Computed values

Calculations on WC (Fm-3m) with DFT (r2SCAN) yield a D(E) averaged from about 0.2 eV below to about 0.2 eV above EF of 0.530 states/eV per atom, an avg. Fermi velocity vF of 7.513 10⁵ m/s and a total energy with respect to the WC structure type of 497.2 meV per atom. With DFT (LDA), we obtain for NbWCo4 (F-43m) a D(E) averaged from about 0.2 eV below to about 0.2 eV above EF of 1.790 states/eV per atom, a spin polarization P close to the Fermi level of -10.33 % and a max. atomic spin moment ms of 0.284 μB. With DFT (PBEsol), we obtain for MnPd3 (P6_3/mmc) a D(E) averaged from about 0.2 eV below to about 0.2 eV above EF of 1.052 states/eV per atom, a polycrystalline shear modulus in the Voigt-Reuss-Hill approximation of 53.58 GPa, a Hill-averaged Young's modulus of 146.2 GPa, a C11 of 259.8 GPa, a C12 of 150.5 GPa and a C13 of 126.2 GPa. With DFT (r2SCAN), we obtain for Rh4Co5Ni (P-6m2) (+3% strain applied along the [11-20] axis) a D(E) averaged from about 0.2 eV below to about 0.2 eV above EF of 0.980 states/eV per atom, a spin polarization P close to the Fermi level of -23.40 % and a max. atomic spin moment ms of 2.041 μB. With DFT (r2SCAN), we obtain for Y2Rh2Co (Immm) (at a pressure of 15 GPa) a D(E) averaged from about 0.2 eV below to about 0.2 eV above EF of 0.576 states/eV per atom, a spin polarization P close to the Fermi level of -24.17 % and a max. atomic spin moment ms of 1.875 μB. Calculations on Ru4IrCo (P3m1) with DFT (PBEsol) yield a D(E) averaged from about 0.2 eV below to about 0.2 eV above EF of 0.884 states/eV per atom, a spin polarization P close to the Fermi level of -3.78 % and a max. atomic spin moment ms of 1.246 μB. Calculations on FeCo2Pb (Fm-3m) (using the FeCo2Ga cell parameters) with DFT (PBEsol) yield a D(E) averaged from about 0.2 eV below to about 0.2 eV above EF of 1.538 states/eV per atom, an avg. Fermi velocity vF of 1.789 10⁵ m/s, a spin polarization P close to the Fermi level of -75.41 %, a C11 of 316.3 GPa, a C12 of 403.3 GPa and a C44 of 82.13 GPa. With DFT (r2SCAN), we obtain for CoPt2Ni5 (I4/mmm) a D(E) averaged from about 0.2 eV below to about 0.2 eV above EF of 0.996 states/eV per atom, a spin polarization P close to the Fermi level of -65.40 % and a max. atomic spin moment ms of 2.111 μB. With DFT (r2SCAN), we obtain for Sc5PSe4 (I4/m) (+1.6% strain applied along the [100] axis) a D(E) averaged from about 0.2 eV below to about 0.2 eV above EF of 0.463 states/eV per atom, an energy relative to the unstrained structure of 1.964 meV per atom and a σ_uniaxial (tensile > 0) of 1.991 GPa. With DFT (r2SCAN), we obtain for Zr2FeSi2 (C2/m) a D(E) averaged from about 0.2 eV below to about 0.2 eV above EF of 0.484 states/eV per atom. Calculations on Mn2CuCoSe4 (P-42m) with LDA+SOC (remark: doubtful) yield a D(E) averaged from about 0.2 eV below to about 0.2 eV above EF of 0.853 states/eV per atom, a max. atomic spin moment ms of 3.316 μB and a largest orbital moment magnitude on any atom of 0.119 μB. With MS1, we obtain for Ti2BiSb3 (Fmm2) a D(E) averaged from about 0.2 eV below to about 0.2 eV above EF of 0.365 states/eV per atom.